Calculated properties

RPBE+D3 gives Mg2BrCl3 (space group Cm) (remark: doubtful: it includes the strain energy of another functional's geometry) an E_mix (ref. MgBr2 and MgCl2, both P-3m1) of 6.292 meV/atom.